Calculated properties

When hexagonal NiBi<sub>2</sub> (P6<sub>3</sub>/mmc, No. 194) is calculated with r²SCAN, the magnetic moment per atom is 0.00 Bohr magnetons per atom.

When CsY2Te3 (P63/mmc) is calculated with r2SCAN+rVV10, the magnetic moment per atom is 0.00 Bohr magnetons per atom.

When orthorhombic BaCu<sub>2</sub>Te<sub>2</sub> (1 0 1) (Pnma, No. 62) is calculated with r2SCAN+rVV10, the surface energy σ is 0.63 J/m².

When the (111) surface of Lu12Zr11PO41N (P1) is calculated with r²SCAN, the surface energy σ is 0.93 J/m².

We ran GGA-PBEsol on hexagonal Zr<sub>2</sub>Ta<sub>2</sub>C<sub>3</sub>As (P6<sub>3</sub>/mmc, No. 194) and found that its G is 148 GPa and its Young's modulus (Y) is 367 GPa.

We ran HSE on tetragonal MgCd<sub>2</sub>ZnTe<sub>4</sub> (P-4m2, No. 115) and found that its calculated band-gap energy is 2.01 eV.

When monoclinic La<sub>2</sub>WMoO<sub>6</sub> (P2<sub>1</sub>/c, No. 14) is calculated with r2SCAN+U, the highest magnetic moment on any atom is 1.65 Bohr magnetons, the spontaneous magnetization is 0.00 T and the energy change from FM to the most stable non-FM ordering is -109 meV per magnetic atom.

We ran G0W0 from r2SCAN on hexagonal NaTlF<sub>4</sub> (P6<sub>3</sub>mc, No. 186) and found that its calculated G₀W₀ gap is 5.65 eV.

When hexagonal K<sub>2</sub>Zr<sub>3</sub>Pd<sub>9</sub>P<sub>7</sub> (P-6, No. 174) is calculated with r2SCAN+rVV10, the G is 60 GPa and the Young's modulus (Y) is 157 GPa.

When cubic MgTaRuIr (F-43m, No. 216) is calculated with r²SCAN, the mean atomic volume is 15.1 A^3/atom.

When Bi2Ge3Te6 (R-3m) is calculated with r2SCAN+D4, the magnetic moment per atom is 0.00 Bohr magnetons per atom.

We ran r²SCAN on a dilute O solute in TiVC (I-42d) and found that its heat of solution of oxygen on the carbon sublattice is -4.92 eV, its heat of solution of oxygen on the carbon sublattice at the solubility limit is 0.64 eV and its volume change per O atom substituting for C is -2.2 Å³.